We ran HISS on Ir on Si's site in beta-Si3N4 (space group P63/m) (net spin 1 μB at charge -2 and 0 μB at charge -3, in a metastable form at charge -2) (remark: the spin is unsure; such values missed their lab check) and found that its energy released on relaxing charge state -2 from the equilibrium geometry of charge state -3 to its own is 1.61 eV and its energy released on relaxing charge state -3 from the equilibrium geometry of charge state -2 to its own is 1.00 eV.

When the reaction Si-OH + HCl → Si-Cl + H2O of one molecule with one Si-OH bond in Si36O75H6 model of amorphous SiO2 with a 1:6 OH-to-Si ratio (for cleavage of one typical Si–O bond of length 1.62 Å, Si center bound to 4 O, departing O bound to 1 H and 1 Si, Si–O–H angle 122°) is calculated with r2SCAN on r2SCAN+rVV10 geometries (remark: not checked against measurements; the glass is a bond-switching model), the E(pre-reaction complex) − E(empty glass) − E(free molecule) is -0.13 eV.

We ran vdW-DF2 on iPrOH adsorbed on θ-TaN(0001), with a full layer of NH in the places of the next N (associative (non-dissociative) adsorption at 1.12 nm⁻²) (remark: not checked against measurements; an idealized termination) and found that its adsorption energy, defined as E(adsorbate/surface) − E(surface) − E(free adsorbate) is -0.40 eV.

We ran r2SCAN+rVV10 on a top Co atom (originally bonded to 5 Cl) carrying 2 I (the surface has 2 Cl fewer) on CoCl2(10-14) (A = 1.49 nm² per surface cell) and found that its q_Bader(Co) is 1.04 e, its sum of the Bader charges of the ligands is -0.79 e, its outward atomic displacement of Co is 0.07 Å, its shortest Co–surface bond length is 2.31 Å and its remaining surface coordination of the Co atom, ligands excluded is 2.

We ran r2SCAN+rVV10 on a coherent epitaxial Cu film on Pd(100) (3 atomic layers thick) (remark: the slab's magnetism may be an artefact) and found that its work function Φ is 4.45 eV, its shortest bond from the contact layer to a substrate Pd atom is 2.58 Å, its net Bader charge per atom of the first layer is 0.13 e, its magnitude of the topmost atomic layer's Hirshfeld magnetic moment per atom (spin only) is 0.00 μ_B and its first moment of the top layer's d-projected DOS relative to EF is -2.32 eV.

When polar orthorhombic (Pca21) ZrO2 with Sm on 12.5% of the cation sites and compensating vacancies on 3.12% of the O sites (stress-free, one quasi-random Zr28Sm4O62 cell) is calculated with HSE06 (remark: not checked against measurements; a more distorted form of the stress-free polar phase is lower), the arithmetic mean of the Voigt and Reuss bulk moduli is 197 GPa and the Hill-averaged shear modulus is 87 GPa.

When a free-standing (110) film of 8 cation layers cut from monoclinic (P21/c) Hf0.5Zr0.5O2 (Hf and Zr in alternate planes, at -3% biaxial strain, bare) is calculated with r2SCAN+rVV10 (remark: this method missed its lab check), the bulk-referenced out-of-plane strain between cation planes 1 and 2 (labeled from the higher-vacuum-level side) is -15.2 %, the bulk-referenced out-of-plane strain between cation planes 2 and 3 (labeled from the higher-vacuum-level side) is 7.4 %, the bulk-referenced out-of-plane strain between cation planes 3 and 4 (labeled from the higher-vacuum-level side) is -4.9 %, the bulk-referenced out-of-plane strain between cation planes 4 and 5 (labeled from the higher-vacuum-level side) is 2.8 %, the bulk-referenced out-of-plane strain between cation planes 5 and 6 (labeled from the higher-vacuum-level side) is -4.9 % and the bulk-referenced out-of-plane strain between cation planes 6 and 7 (labeled from the higher-vacuum-level side) is 7.2 %.

We ran PBEsol ΔSCF on r2SCAN+rVV10 geometries on a C atom (in C5H9O2; bonded to 3 H and C; one of 3 alike) of reacted tBuCOOH (split into C5H9O2 (on Zr) and H (on O)) on ZrO2(-111) (monoclinic, hydroxylated, bridging OH at 4.5 nm⁻²) (coverage = 0.75/nm2) (remark: not checked against measurements; other products may be lower) and found that its core-level C 1s binding-energy shift (relative to C bonded to 3 H and C in gaseous tBuCOOH) is -0.94 eV.